First-principles data

When Na2MgSn in P63/mmc, hexagonal is calculated with DFT (r2SCAN), the bulk modulus B_0 is 26 GPa.

We ran DFT (r2SCAN) on V3Zn2 in I4/mmm and found that its bulk modulus B_0 is 120 GPa.

When Ag2HgGeSeS3 in Pmn21 is calculated with DFT (r2SCAN), the bulk modulus B_0 is 54 GPa.

When Ca4SbBr5 in C2/m, monoclinic is calculated with r2SCAN+rVV10, the bulk modulus B_0 is 23 GPa.